Sn3Si3C4Ge2 (P3m1); rev-vdW-DF2; formation energy 0.4 eV/atom
CuPt (Pm-3m); PBE; formation energy -0.1 eV/atom
InGa4N5 (Imm2); LDA; formation energy -0.7 eV/atom
Cu2SnS3 (dicopper tin trisulfide) (Cm), Cm ordering; r2SCAN; formation energy -0.4 eV/atom [experiment: Cu2SnS3 (phase not stated): formation enthalpy = -263.79 kJ/mol, or -0.45567 eV/atom (298 K, from measured reaction enthalpy plus reference data)]
Cd4HgS5 (Imm2); r2SCAN; formation energy -0.7 eV/atom
AsSbSe2Te (R3m); PBE+D3(BJ); formation energy -0.1 eV/atom
beta-gallium(III) oxide; PBEsol; formation energy -1.9 eV/atom [experiment: formation enthalpy = -1089.1 kJ/mol, or -2.2576 eV/atom (monoclinic, 298 K)]
SnSi2O6 (C222); PBE; formation energy -2.2 eV/atom
SrZrPd4Ga4 (P4mm); PET-OMat-S (machine-learned potential); formation energy -0.6 eV/atom
Zr3TiN2 (Pm); PBE (remark: doubtful: it includes the strain energy of another functional's geometry); formation energy -1.2 eV/atom
YNi2B2C (yttrium nickel borocarbide) (I4/mmm); LAK (remark: doubtful: it includes the strain energy of another functional's geometry); formation energy -0.5 eV/atom
HfRuWN3 (I4mm); PET-OMat-S (machine-learned potential); formation energy -0.4 eV/atom
AuReO4 (I4_1/a); PBEsol (remark: doubtful: it relaxed to a cell whose proportions differ from the given one's by over 8%); formation energy -1.1 eV/atom
CaZn2O3 (P3m1); LDA (remark: doubtful: it includes the strain energy of another functional's geometry); formation energy -2.2 eV/atom
CsTlIF2 (Imm2); PBE; formation energy -1.8 eV/atom
D022 VNi3 (I4/mmm); SevenNet-l3i5 (machine-learned potential); formation energy -0.3 eV/atom
CdSc2O4 (I-4); r2SCAN; formation energy -2.8 eV/atom
Pd3Rh3SbBi5 (Cm); LDA (remark: doubtful: it includes the strain energy of another functional's geometry); formation energy -0.2 eV/atom
Fe9Ga2Al (I4/mmm); PBE; formation energy -0.1 eV/atom
NbWSe4 (P-6m2); optB86b-vdW; formation energy -0.7 eV/atom
CrPtPdNi (Cmmm); PET-OMat-S (machine-learned potential); formation energy 0.0 eV/atom
Ti8N5 (P-4m2); PBEsol; formation energy -1.6 eV/atom
Li6CaCl8 (Fm-3m); MACE-MPA-0 (machine-learned potential); formation energy -2.0 eV/atom
Mn2AlAs (P2_1); PBEsol (remark: doubtful: it includes the strain energy of another functional's geometry); formation energy -0.2 eV/atom